DFT results

crystal	space group	theory	formation enthalpy [eV per atom]	experimental value
perovskite LaVO3	Pnma, No. 62	r²SCAN+U	-3.3	-
CoTiTe	F-43m, No. 216	r2SCAN	-0.4	-
Pd2P3S	Pbcn, No. 60	r²SCAN+rVV10	-0.5	-
Y2Sc3O7	C2/m	r2SCAN	-3.7	-
MnCoNi2	P4/mmm	r2SCAN	-0.1	-
Ir4Si5	P21/m	r2SCAN	-0.7	-
β-Ti3Au	-	r2SCAN	-0.4	-
Rb4Hf2(O2)F10	Immm, No. 71	r²SCAN+rVV10	-3.4	-
HgCd2	I4/mmm, No. 139	r²SCAN+rVV10	0.0	-
Zn2AuGaTe4	I-42m, No. 121	r2SCAN	-0.4	-
MnFeCoGe	P42/mmc	revTPSS	-0.3	-
ordered NiIn0.5Ga0.5	P63/mmc, No. 194	r2SCAN	-0.3	-
CsMg6Al5Te14	P1, No. 1	r2SCAN	-0.9	-
CaTiVCo2Sb3	P3m1, No. 156	r2SCAN	-0.6	-
LaBiO2Se	Cmcm, No. 63	HSE06	-2.1	-
Ti3NbN4	I4/mmm	r2SCAN	-1.7	-
α-Pb3V2O8	-	r²SCAN+U	-2.0	Pb3V2O8 (P21/c): formation enthalpy -2374 kJ/mol (298 K)
AlGe2As	I-42d	HSE06	0.0	-
Ga5As5H5IBr4	Pmn21, No. 31	r²SCAN+rVV10	-0.4	-
SnWO4	P2/c, No. 13	r²SCAN+U	-1.9	SnWO4 (phase not stated): formation enthalpy -1163 kJ/mol (298 K)
LaCuZnSb2	P3m1, No. 156	HSE06	-0.7	-
PbBi3Sb6	R3m	r²SCAN+rVV10	0.0	-
Sc4GeAs3	Cmmm, No. 65	r2SCAN	-1.3	-
K2LiCoH6	Fm-3m	r²SCAN+rVV10	-0.3	-
NaCu5V2S8	P-42m, No. 111	r2SCAN	-0.8	-
PtI2	I4/mmm	r2SCAN	-0.2	PtI2 (phase not stated): formation enthalpy -17.15 kJ/mol (298 K)
CH2O2F2·HF	P-1	r²SCAN0	-1.5	-
Tl4Zr3Te8	P4132, No. 213	r²SCAN+rVV10	-0.7	-
Na2CaTi3W3FeCo5As9	Cm	r2SCAN	-0.5	-
Mg3VO2N2	R-3m, No. 166	r2SCAN	-2.1	-
CuAsTe	C2/c, No. 15	r²SCAN+rVV10	0.0	-
Cr3N	P6322, No. 182	PBEsol	-0.4	-